Calculated properties

With HISS, we obtain for interstitial oxygen in low-density amorphous InGaZnO$_{4}$ (5.53 g/cm³) (site relaxing to an O–O peroxide dimer in the 0 charge state, with neighbors Ga at 1.99 Å and Zn at 2.10 and 2.43 Å on one end, Zn at 1.98 and 2.01 Å on the other) (remark: a learned potential made the glass; not checked against measurements, and a related check on crystals missed; one site in one model) a (0/2-) CTL below the CBM of 1.45 eV and a (0/2-) CTL above the VBM of 1.85 eV.